First-principles data

1. CoCrS2Br2, sheet, -1% uniaxial strain along a shortest lattice vector: HSE06 magnetic moment 0.50 μB/atom
2. rhombohedral HgNaN3O6 in R3: LDA (remark: doubtful) hole mass (harmonic mean over directions) 2.039 m_e
3. Ba2Bi2S7 in Imma: MACE-MPA-0 (machine-learned potential) (remark: without LO-TO splitting) highest zone-center phonon 295 cm-1
4. Pt5AuP in P4/mmm: LDA density of states within about 0.2 eV of the Fermi level 0.689 states/eV per atom
5. triclinic InSbS4 in P-1, using the InSbSe4 cell parameters: HSEsol calculated band gap 0.00 eV
6. monoclinic Zn2CaCs2S4 in C2/m: r2SCAN (remark: doubtful) hole mass (harmonic mean over directions) 0.887 m_e
7. antifluorite dimagnesium carbide: optB88-vdW hole mass (harmonic mean over directions) 0.347 m_e
8. monoclinic LuYCl2Br4 in C2, ε_biax = +0.75% in the (001) plane: rev-vdW-DF2 energy relative to the unstrained cell 0.324 meV/atom, mean in-plane stress, positive in tension 0.293 GPa
9. trigonal NiPtCoSi6 in P3m1: r2SCAN formation energy -0.41 eV/atom
10. hexagonal NiRh3 in P63/mmc, pressure: 8 GPa: vdW-DF-cx calculated band gap 0.00 eV
11. tetragonal CoZnS2 in P-4m2: rVV10 formation energy -0.37 eV/atom
12. tetragonal CrHfN in P4/nmm, [001] axis strained uniaxially by +1%: HSE06 volume 11.8 Å³/atom
13. orthorhombic ZnNiRhMn in Pmmm: SevenNet-0 (machine-learned potential) lowest optical phonon at the zone centre (negative if imaginary) 72.06 cm⁻¹
14. tetragonal Al4PtNiIr4Mn2Nb4 in I-42m: HSE06 density of states within about 0.4 eV of the Fermi level 0.423 states/eV per atom
15. cubic GaPtHfLi in F-43m: TASK hole mass (harmonic mean over directions) 0.510 m_e, median energy of the optical transitions 4.095 eV
16. trigonal zinc sulfide in P3m1, ε_biax = -0.8% in the (11-20) plane: r2SCAN strain normal to the (11-20) plane 0.646 %
17. rhombohedral KMgCl3 in R-3: HSE06+BSE binding energy of the lowest direct exciton 1.057 eV, energy of the lowest bright exciton 5.689 eV, refractive index at 589 nm with excitons 1.722
18. hexagonal Ga2SrAs2 in P63/mmc, using the SrGa2P2 cell parameters: HSE06 calculated band gap 0.53 eV
19. wurtzite-stannite Cu2ZnGeS4 in Pmn21, -1.6% uniaxial strain along [010]: PBEsol volume 18.2 Å³/atom
20. rhombohedral VTa2HfC3 in R3m, ε_biax = +1% in the (0001) plane: r2SCAN density of states within about 0.2 eV of the Fermi level 0.690 states/eV per atom, energy relative to the unstrained cell 2.965 meV/atom, mean in-plane stress, positive in tension 4.041 GPa
21. orthorhombic Al3InP4 in Amm2, (100) in-plane biaxial strain of +2%, no out-of-plane cell relaxation: PBEsol (remark: without LO-TO splitting) highest zone-center phonon 404 cm-1
22. orthorhombic Ni7Co3 in Amm2: rMS-RPBEl density of states within about 0.2 eV of the Fermi level 0.894 states/eV per atom, spin polarisation near the Fermi level -67.08 %, largest spin moment on one atom 1.864 μB
23. tetragonal Al4Ni2CuMn in P4/mmm: MACE-MPA-0 (machine-learned potential) formation energy -0.44 eV/atom
24. orthorhombic WMoNb2V4Te16 in Amm2: rVV10 density of states within about 0.4 eV of the Fermi level 0.544 states/eV per atom, spin polarisation near the Fermi level -5.91 %, largest spin moment on one atom 1.036 μB